DFT results

r²SCAN's bands fitted to HSE06's (with spin-orbit coupling) predicts that TlSe-type TlInS2 (temperature: 300, bands: hse06, carriers: electrons, doping: 19) has a HSE06 band gap of the underlying bands, including spin–orbit coupling of 1.18 eV.
r²SCAN+rVV10 gives Ca2MgTe3 in R-3m a density of 4.50 g cm⁻³, an E_compound − E_competing phases of 28 meV/atom and a cohesive energy Ec of 3.89 eV atom⁻¹.
Boltzmann transport at a constant relaxation time (r²SCAN's bands fitted to HSE06's, with spin-orbit coupling) gives marcasite-type RuTe2 (temperature: 600, bands: hse06, doping: 21) a CRTA Seebeck coefficient α at an n-type doping level of 10²¹ cm⁻³ and 600 K of -163 μV K⁻¹, an electron transport effective mass at 600 K and a carrier density of 10²¹ cm⁻³ of 0.89 m_0, a Nv*K* (n-type, n = 10²¹ cm⁻³, T = 600 K) of 7.6, a peak thermoelectric power factor (PF) for electrons at 600 K with a constant relaxation time of 10 fs of 84.2 μW/(cm K²), an n-type PF_max (best axis, 600 K, τ = 10 fs) of 99.2 μW/(cm K²) and an n-type power factor anisotropy at 600 K (best-axis peak over worst-axis value at the same doping) of 1.5.
r2SCAN predicts that Ca4Ir6O19 in I23 has a shear modulus of 35 GPa and a Young's modulus (Y) of 93 GPa.
r²SCAN+rVV10 predicts that cubic ZrCoRuIn in F-43m has a shear modulus of 89 GPa and a Young's modulus (Y) of 224 GPa.
r2SCAN gives orthorhombic Zn5O4S in Pnma an E_f of -1.25 eV atom⁻¹.
Boltzmann equation in r²SCAN predicts that orthorhombic HgBe2Te3 in Fdd2 (temperature: 300) has a Tr(κL)/3 at 300 K from DFT (r2SCAN) and the Boltzmann transport equation of 2.32 W/(m K), an average phonon linewidth-to-frequency ratio at 300 K from the Boltzmann transport equation with r2SCAN of 1.39 % and a r2SCAN BTE coherent share of κ_lat at 300 K of 6.94 %.
PBEsol gives cubic Sc6Zr2HC6O in Fm-3m a bulk modulus K of 181 GPa.
r2SCAN gives the (11-21) surface of trigonal Mg4HgCd4S9 in P3m1 a surface energy σ of 0.56 J/m2.
HSE06 gives trigonal Mg3Ge2Te6 in P-31c a mean atomic volume of 29.9 Å3/atom.
r2SCAN gives B2 RuAl in Pm-3m a vF (rms) of 6.50 10⁵ m/s.
HSE06 gives trigonal TiSi15C16 in P3m1 a mean atomic volume of 10.4 Å3/atom.
r²SCAN with independent particles and HSE06's gap, where absorption reaches 1 per μm gives orthorhombic CuHgSeI in Pmma (remark: by direct transitions alone, 0.12 eV above the indirect gap) an absorption onset (α = 1 μm⁻¹) of 2.00 eV.
PBEsol gives the (001) surface of orthorhombic ScCuBe4 in Cmmm a surface energy σ of 2.37 J/m2.
Boltzmann equation in PET-OMat, on a structure that the potential relaxed and DFT didn't gives monoclinic CsNaV2Si4O12 in C2/m (temperature: 300) a mean lattice thermal conductivity κL at 300 K (BTE, machine learning potential) of 10.57 W/(m K), a MLIP-BTE lattice thermal conductivity κL in the best-conducting direction at 300 K of 15.55 W/(m K), a min. principal κL (300 K, BTE, MLIP) of 1.25 W/(m K), a ratio of largest to smallest principal lattice thermal conductivity at 300 K from the phonon Boltzmann equation with a machine-learnt potential of 12.47, an isotopically pure mean κL at 300 K (MLIP, BTE) of 10.61 W/(m K) and a mean relative phonon linewidth at 300 K (BTE, machine-learning potential) of 1.06 %.
r2SCAN predicts that rhombohedral Ba4O3 in R-3m has a r2SCAN electron-phonon resistivity at 300 K in the lowest-resistivity direction, including any SOC correction of 63.87 μΩ·cm.